Simulation summary

* AgO2RbZn (I4mm): N12 lowest zone-centre optic mode frequency (negative when imaginary) 31.45 cm^-1
* ordered Nb0.5Ta0.5Mo2 (Cmmm), [100]–[001] shear strain: +3%: DFT (PBEsol) lowest zone-centre optic mode frequency (negative when imaginary) 160.8 cm^-1
* C3FN (P21/m): r²SCAN+D3(BJ) lowest zone-centre optic mode frequency (negative when imaginary) 59.13 cm^-1
* Fe3Ga (Immm), [010] axis strained by +2%, remaining dimensions unchanged: PET-OMat-S (machine-learned potential) lowest zone-centre optic mode frequency (negative when imaginary) 142.8 cm^-1
* B6Ga2N5P3 (P3m1): PET-OMat-S (machine-learned potential) lowest zone-centre optic mode frequency (negative when imaginary) 55.95 cm^-1
* tiemannite (mercury selenide), under biaxial strain of +1% in the (110) plane: PBEsol+D3 lowest zone-centre optic mode frequency (negative when imaginary) 132.9 cm^-1
* La2AgSi (Pmmm): HSE06 hybrid DFT lowest zone-centre optic mode frequency (negative when imaginary) 51.46 cm^-1
* AuBe5-type Ni5Zr (F-43m): EAM (force field) lowest zone-centre optic mode frequency (negative when imaginary) 75.10 cm^-1
* Cl3Si (R-3), external pressure of 6 GPa: HSE06+D3 lowest zone-centre optic mode frequency (negative when imaginary) 56.44 cm^-1
* C3Mo2Ta2 (C2/m): DFT (PBEsol) lowest zone-centre optic mode frequency (negative when imaginary) 134.1 cm^-1
* AgAuCl6 (R-3), under biaxial strain of -1% in the (0001) plane: DFT (PBEsol) lowest zone-centre optic mode frequency (negative when imaginary) 56.80 cm^-1
* LiNaO4S (I-4): HSE06 hybrid DFT lowest zone-centre optic mode frequency (negative when imaginary) 115.0 cm^-1
* Mo4W5 (P-3m1): CHGNet 0.3.0 (machine-learned potential) lowest zone-centre optic mode frequency (negative when imaginary) 61.02 cm^-1
* Ag4SrP2 (R-3m): PET-OMat-S (machine-learned potential) lowest zone-centre optic mode frequency (negative when imaginary) 44.48 cm^-1
* B4LuY3 (Cm), under biaxial strain of +1.6% in the (001) plane: MACE-MPA-0 (machine-learned potential) lowest zone-centre optic mode frequency (negative when imaginary) 79.41 cm^-1
* Cl4CsKPd (Pmmm): BEEF-vdW lowest zone-centre optic mode frequency (negative when imaginary) 50.15 cm^-1